Computed values

HSE06 hybrid DFT run on ScZrP2 [R-3m], Ti substituting for Zr, 1 in 7 finished: substitutional energy = 0.90 eV
HSE06 hybrid DFT run on MgAl2O4 [I41/amd], Br substituting for O, 1 in 16 (remark: doubtful: it includes the strain energy of another functional's geometry) finished: substitutional energy = 9.35 eV
DFT (PBEsol) run on rutile lead dioxide, Cl-on-O substitution, 1 in 16 finished: substitutional energy = 0.60 eV
r2SCAN meta-GGA run on HfCuSn [P31m, No. 157], Zn-on-Cu substitution, 1 in 9 finished: substitutional energy = 0.42 eV
HSE06 hybrid DFT run on CoSi4 [P3_121, No. 152], As-on-Si substitution (site 2 of 3), 1 in 24 finished: substitutional energy = 0.17 eV
r2SCAN meta-GGA run on barium zinc pyrophosphate [P-1, No. 2], Ga-on-Zn substitution, 1 in 4 finished: substitutional energy = 1.66 eV
optB88-vdW run on La2RhSi3 [P6/mmm, No. 191], Al-on-Si substitution, 1 in 12 (remark: doubtful: it includes the strain energy of another functional's geometry) finished: substitutional energy = 0.43 eV
HSE06 hybrid DFT run on MgC2 [P42/mnm], Ta substituting for Mg, 1 in 16 finished: substitutional energy = 1.46 eV
PET-OMAD-S (machine-learned potential) run on Ag2AlTeSe4 [P1], Ge substituting for Al, 1 in 4 finished: substitutional energy = 0.81 eV
r2SCAN meta-GGA run on Zr3FeSi3 [C2/m, No. 12], Co-on-Fe substitution, 1 in 6 finished: substitutional energy = -0.55 eV
r2SCAN+D3(BJ) run on Sb2Se2Te [R3m, No. 160], Ge-on-Se substitution (6-fold site), 1 in 14 finished: substitutional energy = 1.93 eV
r2SCAN meta-GGA run on Rb3MgH5 [I4/mcm, No. 140], Na-on-Rb substitution (8-fold site), 1 in 12 finished: substitutional energy = 0.38 eV